crystal; space group; case; theory; remark; substitution energy [eV]
Al2BAs3; P3m1; Se substituting for As (next to 1 B), 1 in 12; AM05; doubtful: it includes the strain energy of another functional's geometry; 0.27
Ga4In2P5As; P1; Hg substitutional on In (Hg(In)) (next to 1 As and 3 P), 1 in every 4 substituted; MACE-MPA-0+D3(BJ) (machine-learned potential); -; 0.80